## α-cristobalite SiO2(101) surface with a single-silanol density of 4.9 nm⁻², reaction Hf-O-H* + Hf(NMe2)4 → Hf-O-Hf(NMe2)3* + HNMe2 (next cycle's ligand exchange; following O-H* + HfCl4 → O-HfCl3* + HCl and then O-HfCl3* + H2O → O-HfCl2(OH)* + HCl and then O-HfCl2(OH)* + H2O → O-HfCl(OH)2* + HCl and then O-HfCl(OH)2* + H2O → O-Hf(OH)3* + HCl; the grafted Hf is bonded to one O and one OH of the surface), 1.63 nm² surface cell
r2SCAN+rVV10 results
remark: other bonds change too
R(H-N) in the transition-state geometry, new bond: 1.53 Å
R(Hf-O) in the transition-state geometry, new bond: 2.38 Å
TS bond length of the O–H bond that is cleaved: 1.08 Å
TS bond length of the Hf–N bond that is cleaved: 2.16 Å
lower bound on the magnitude of the imaginary frequency at the transition state: 141 cm^-1